rock-salt PbTe (Fm-3m) by HSE06 with spin-orbit coupling → band gap by HSE06 with spin-orbit coupling 0.19 eV, inversion energy by HSE06 (negative if inverted) 0.19 eV
rock-salt SnTe (Fm-3m) by HSE06 with spin-orbit coupling → band gap by HSE06 with spin-orbit coupling 0.00 eV, inversion energy by HSE06 (negative if inverted) 0.00 eV, topological band gap by HSE06 0.00 eV
TlCuSe2 (I-42d) by HSE06 with spin-orbit coupling → band gap by HSE06 with spin-orbit coupling 0.00 eV, topological band gap by HSE06 0.00 eV
AgKPo (#129) by HSE06 with spin-orbit coupling → band gap by HSE06 with spin-orbit coupling 0.06 eV, inversion energy by HSE06 (negative if inverted) 0.06 eV, topological band gap by HSE06 0.00 eV
Ba2Sc2Ge2O (I4/mmm) by HSE06 with spin-orbit coupling → band gap by HSE06 with spin-orbit coupling 0.00 eV, topological band gap by HSE06 0.00 eV
Bi2PbPdSe4 (#166) by HSE06 with spin-orbit coupling → band gap by HSE06 with spin-orbit coupling 0.00 eV, inversion energy by HSE06 (negative if inverted) -0.50 eV, topological band gap by HSE06 0.00 eV
BiTeZn (#166) by HSE06 with spin-orbit coupling → band gap by HSE06 with spin-orbit coupling 0.00 eV, topological band gap by HSE06 0.00 eV
Na2BaPb (Pmmn) by HSE06 with spin-orbit coupling → band gap by HSE06 with spin-orbit coupling 0.00 eV, inversion energy by HSE06 (negative if inverted) -0.13 eV, topological band gap by HSE06 0.00 eV
Sb2Sn2Te5 (#164) by HSE06 with spin-orbit coupling → band gap by HSE06 with spin-orbit coupling 0.03 eV, inversion energy by HSE06 (negative if inverted) -0.03 eV, topological band gap by HSE06 0.03 eV
CGe2Sc3Y (#123) by HSE06 with spin-orbit coupling → band gap by HSE06 with spin-orbit coupling 0.00 eV, inversion energy by HSE06 (negative if inverted) -0.30 eV
TaMo2SbS6 (C2/m) by HSE06 with spin-orbit coupling → band gap by HSE06 with spin-orbit coupling 0.25 eV, topological band gap by HSE06 0.25 eV
bismuth monoselenide (#139) by HSE06 with spin-orbit coupling → band gap by HSE06 with spin-orbit coupling 0.00 eV, inversion energy by HSE06 (negative if inverted) -0.30 eV
CdO3Pb (#221) by HSE06 with spin-orbit coupling → band gap by HSE06 with spin-orbit coupling 0.00 eV, inversion energy by HSE06 (negative if inverted) 1.34 eV
AsHgNa (#129) by HSE06 with spin-orbit coupling → band gap by HSE06 with spin-orbit coupling 0.00 eV, inversion energy by HSE06 (negative if inverted) -0.21 eV
RbCdSb (P63/mmc) by HSE06 with spin-orbit coupling → band gap by HSE06 with spin-orbit coupling 0.53 eV, inversion energy by HSE06 (negative if inverted) 0.53 eV
Au2Pb (Fd-3m) by HSE06 with spin-orbit coupling → band gap by HSE06 with spin-orbit coupling 0.00 eV, inversion energy by HSE06 (negative if inverted) -2.26 eV
AuLiPo (#194) by HSE06 with spin-orbit coupling → band gap by HSE06 with spin-orbit coupling 0.00 eV, topological band gap by HSE06 0.00 eV
Ba3Pb2Se2 (#166) by HSE06 with spin-orbit coupling → band gap by HSE06 with spin-orbit coupling 0.00 eV, topological band gap by HSE06 0.00 eV
Bi2CsLi (#166) by HSE06 with spin-orbit coupling → band gap by HSE06 with spin-orbit coupling 0.00 eV, inversion energy by HSE06 (negative if inverted) -0.38 eV, topological band gap by HSE06 0.00 eV